DFT results

- aqueous half-reaction [Fe(H2O)6]³⁺ + e⁻ ⇌ [Fe(H2O)6]²⁺: ωB97M-V/C-PCM//B3LYP-D4 with no outer waters and a literature proton hydration energy (remark: the same calculation in ωB97M-V/SMD missed its lab check) standard electrode potential relative to the standard hydrogen electrode (SHE) 2.55 V